Calculated properties

rVV10 predicts that In substituting for Mo (next to 6 Se) in NbMo3Se4Te4 (P3m1) (1 in 9) has a density of states within about 0.4 eV of the Fermi energy of 0.546 states/eV per atom.